DFT results

formula  symmetry  functional  remark  energy of mixing from AcAg2BS4 and AcAg2BSe4 in the I222 structure [meV/atom]
AcAg₂BSe₃S  P1  HSE06  doubtful  3.402
AcAg₂BSeS₃  P1  rSCAN  doubtful: it includes the strain energy of another functional's geometry  3.903